Computed values

According to RPBE on rescaled r2SCAN geometries, a free-standing 2.41 nm thick (100) film of CoSi [P213] (44 atomic layers, both faces Co/Si-terminated and cut 0.87 Å above the next Co/Si layer) (remark: this method missed its lab check on elements' work functions) has a Φ of 4.44 eV. According to r2SCAN+rVV10, polar orthorhombic (Pca21) Hf0.5Zr0.5O2 with Pb on 9.38% of the cation sites and compensating vacancies on 4.69% of the O sites (stress-free, one quasi-random Zr15Hf14Pb3O61 cell, single domain, axis 1 the long one and 3 along the polarization as counted from fluorite) has a clamped-ion piezoelectric stress constant e33 of 0.63 C m⁻², an e33 − e33^(0), with e33^(0) the clamped-ion term of -2.15 C m⁻² and a clamped-ion elastic constant C33 of 398 GPa. At the DFT-PBEsol level, interstitial Pd in monoclinic HfO2 [P2_1/c] (lowest-energy structure on the migration pathway) (remark: not checked against measurements) shows a lowest principal elastic dipole moment at charge 0 (positive sign: defect expands the lattice) of 8.1 eV, a middle principal value of the elastic dipole tensor Pij at q = 0 (positive = expands the crystal) of 11.9 eV and an elastic dipole tensor, max. principal value (q = 0, > 0 for expansion) of 16.6 eV. According to DFT-HSE06, O interstitial in 3:1:1 (In:Ga:Zn) amorphous In-Ga-Zn oxide (peroxide dumbbell when relaxed at charge 0, O–Ga 2.08 Å and O–In 2.11 Å at one end, O–In 2.18/2.24/2.43 Å at the other) (remark: a learned potential made the glass; not checked against measurements, and a related check on crystals missed; the RPA puts such levels lower in energy; one site in one model) has a (0/2-) thermodynamic transition level below the conduction band edge of 0.93 eV. According to RPBE//r2SCAN+rVV10, the reaction SiPh(OMe)3 → C9H13O3Si* + H* (by C-H scission; SiPh(OMe)3 = trimethoxy(phenyl)silane) on clean Cu(111) (1.48 nm² of surface per supercell) (remark: r2SCAN+rVV10 missed its lab check on barriers) has an activation energy from the adsorbed state of 1.10 eV and a saddle-point energy relative to the isolated reactants of 2.84 eV. At the transition-state theory on optB88-vdW//r2SCAN+rVV10 level, HfCl4 adsorbed on a full inhibitor layer of butylphosphonic acid (bound by BuPO3H2 + H* → PC4H10O3* + H2; 5.1 per nm²) on Si(100)-(2×1) with H-Si-Si-H surface dimers (one H per dimer atom) (1.18 nm² of surface per supercell) (remark: not checked against measurements; with estimated vibrations) shows an Arrhenius parameter Ea of molecular desorption at 250 °C of 0.56 eV, a lg(k_des/s⁻¹), molecular desorption, T = 150 °C of 9.7, a lg(k_des/s⁻¹), molecular desorption, T = 250 °C of 11.0 and a lg(k_des/s⁻¹), molecular desorption, T = 350 °C of 11.9. According to CCSD(T)//ωB97X-D3(BJ), the formation of the Ga(NH3)⁺/H⁻ ion pair in electron collisions with free GaH(NH3) molecules (remark: not checked against measurements) has an Eth (thermochemical, 0 K) of 7.10 eV. At the r2SCAN ΔSCF level, interstitial K in α-quartz SiO2 [P3_221] (charge +1, atom: O with 2 Si at 1.64 Å and 1 K at 2.58 Å, 2.6 Å from the defect) (remark: such values missed their lab check) shows an EB(O 1s) − EB(O 1s, perfect crystal) of 1.11 eV, an initial-state O 1s binding-energy shift with respect to the pristine crystal of 1.23 eV and a final-state term of the O 1s CLS (referenced to the defect-free bulk) of -0.12 eV. At the r2SCAN with HSE06 band edges level, interstitial As in α-Ga2O3 [R-3c] (under the most favourable growth conditions for the dopant, Δμ_As = 0 eV relative to the elemental phase) (remark: a lower state may be missing; the guest may have taken a host atom's site; an unsure finite-size correction; not checked against measurements) shows a defect formation energy ΔHD,q (q = +5, EF = EV) of -8.11 eV. At the HSE06 on r2SCAN geometries level, a Zn atom (bonded to 5 O; to 4 O without the defect; 3.96 Å from the defect) at an O vacancy holding one H (charge -1; as H on metal; the missing O was bonded to 1 Ga and 2 Zn; nearest metals Ga at 1.8 Å, Zn at 2.1 Å, In at 2.5 Å, Zn at 3.0 Å and Zn at 3.4 Å) in InGaZnO4 with an amorphous structure (remark: such values missed their lab check; a learned potential made the glass; metals trap two of the electrons, and in HSE06 such forms are almost never as stable as charge +1; includes a lasting rearrangement of the glass; the sign means little, as η is near 1) shows a ⁶⁷Zn NQCC (C_Q) of -30.6 MHz. According to DFT-r2SCAN, an H atom (neighbours Zn at 1.68 Å (which has 4 O), In at 2.05 Å (5 O); nearest O at 2.50 and 2.56 Å) at interstitial H (charge -1; as H on metal; nearest metals Zn at 1.7 Å, In at 2.1 Å, Zn at 2.3 Å, Ga at 2.6 Å and In at 3.2 Å) in amorphous In-Ga-Zn oxide (In:Ga:Zn = 1:1:2) (remark: such values missed their lab check, which had only other elements; a learned potential made the glass; usually not the lowest form at this charge) has a ²H NMR quadrupolar coupling parameter C_Q of 0.053 MHz and a ηQ of 0.10. According to HISS + one-dimensional multiphonon theory with HSE06 coupling, interstitial F complexed with a vacancy in Ge (total spin moment of 1 μB in the 0 charge state and 2 μB in the -1 charge state) (remark: the spin is unsure; from an extrapolated curve; other routes probably dominate; such values missed their lab check badly, and real capture can be far faster) has a hole trapping cross-section at room temperature, direct multiphonon mechanism, trap charge -1 before capture of 7.8e-18 cm². According to HSE06 ΔSCF on r2SCAN+rVV10 geometries, a Cl atom (in BCl; bonded to B) of the adsorbed product of the step O-H* + O-BCl2* → (O)2BCl* + HCl (earlier: BCl3 binds at O-H and loses Cl as HCl) on hydroxyl-terminated α-Al2O3(0001) at a bridging OH coverage of 15.3 nm⁻² (coverage 0.73 × 10¹⁴ cm⁻²) (remark: its lab check passed, but had no case like this; the product may have lower forms) has a Cl 2p3/2 BE (vs. E_vac of the adsorbate-free surface, one-point calibration to experiment) of 204.05 eV. At the optB88-vdW//rev-vdW-DF2 level, the bond scission of adsorbed CH3Cl that gives CH3* and Cl* on tungsten (110) (remark: not checked against measurements) shows a reaction energy at infinite separation of the adsorbed species of -2.30 eV. According to ωB97M-V without VV10//ωB97X-D3(BJ), gaseous TiCp(NH2)2 (name: diamido(cyclopentadienyl)titanium) has a μ_tot of 0.44 D. At the r2SCAN ΔSCF on HSE06 geometries level, a Si atom (bonded to 3 O at 1.63 to 1.65 Å and 1 Si at 2.47 Å; 1.4 Å from the defect's centre; 2.2 Å into the amorphous SiO2 from the Si/SiO2 interface at the channel's lower face) at an O vacancy (charge 0; 0.9 Å into the amorphous SiO2 from the Si/SiO2 interface at the channel's lower face) in a stack of HfO2 on SiO2/Si(001) (remark: atoms' shifts narrowly missed their lab check; one small model of the interface; the frozen core made Si's shifts 12% too large in test molecules; includes this model's interface dipole) shows a Si 2p binding energy shift with respect to the average in the interior of defect-free silicon of 3.05 eV. At the TASK level, N on O's site with added H near the interface of amorphous HfO2 on amorphous InGaZn4O7 (2.7 Å into the amorphous InGaZn4O7 from interface 1) (remark: one site in one model; a metastable level in HSE06; the passivant doesn't stay bonded at the defect; includes a wider rearrangement of the stack; its depth differs with its charge; the same calculation in HSE06 missed its lab check) shows an E(+4/+3) − EV, with EV of amorphous InGaZn4O7 of 1.22 eV. According to harmonic transition-state theory on r2SCAN+rVV10//rev-vdW-DF2, NH3(a) → NH2(a) + H(a) on the Mo(110) surface with a preadsorbed chlorine density of 8.9 atoms/nm² (slab area 1.12 × 10⁻¹⁴ cm² per cell) (remark: the same calculation in rev-vdW-DF2 missed its lab check on clean surfaces' barriers; the barrier may be too high, as the path starts above the reactants' lowest state) has a base-10 logarithm of the reaction probability per incident gas molecule at 300 °C, if not blocked by the layer of -10.0. According to PBE0-D3(BJ)//ωB97X-D3(BJ), the product complex of the vapor-phase ligand redistribution MoOCl4 + AlH(CH3)2 → MoH(O)Cl3 + Al(CH3)2Cl (calculated as a singlet) (remark: not checked against measurements) has a H − H(separated reactants) at 298 K of -184.1 kJ mol⁻¹. At the DFT-r2SCAN level, Al replacing Sc at the coincidence interface between Al3Sc(111) and Ru(0001) (substituting on the most compressed Sc site, one antisite atom per 0.87 nm², matched at 3:13 surface cells, rotated by 16.1°, Ru strained by 2.7% and 2.7%) (remark: not checked against measurements; an idealized interface, with no sites tried inside the Ru) shows an energy of the segregated solute minus that of the solute on a substitutional site in bulk Al3Sc of -1.47 eV. According to B3LYP-D4/C-PCM, the third transition state in the aqueous cleavage of the Ge-O bond of GeCl3-OGeH3 (a cluster model of GeO2) by H2O2 (keeping its O-O bond) (3 further explicit waters, etchant at 1 mol/L, associative path; at this point: H transfer) has a r(Ge–O_leaving) of 1.921 Å and an imaginary-mode frequency νi (magnitude) of 506 cm-1. According to CCSD(T)//PBE0-D3(BJ), the gas-phase reaction ZrCl3(StBu) → ZrCl3(SH) + Me2C=CH2 (remark: not checked against measurements) has a one-step activation enthalpy at 298 K of 170.4 kJ mol⁻¹. According to r2SCAN+rVV10//rev-vdW-DF2, the bond scission of adsorbed CHCHCHCHCH that gives CHCHCHCHC* and H* on rhodium (111) (remark: the same calculation in rev-vdW-DF2 missed its lab check; the slab's lower magnetic state isn't used) has an ETS − EIS, with the adsorbed reactant as initial state of 0.31 eV. At the HSE06 + Boltzmann transport with a constant mean free path level, LaNiP [P63/mmc] (r2SCAN structure) (remark: not checked against measurements) shows an orbital MR (B ⊥ I, Bλ = 100 T nm, three-axis average) of 1.6 %, an orbital MR (B ⊥ I, Bλ = 1000 T nm, three-axis average) of 41 %, a longitudinal orbital magnetoresistance Δρ/ρ at Bℓ = 100 T nm, averaged over three axes of 0.075 % and a longitudinal orbital magnetoresistance Δρ/ρ at Bℓ = 1000 T nm, averaged over three axes of 1.4 %.